DFT results

| formula | case | theory | remark | E_vac − EF [eV] |
|---|---|---|---|---|
| InAlS3 | Cl atom occupying a S lattice site (Cl_S) (site 1 of 3) in a sheet, 1 in 24 | DFT (PBEsol) | doubtful | 4.5 |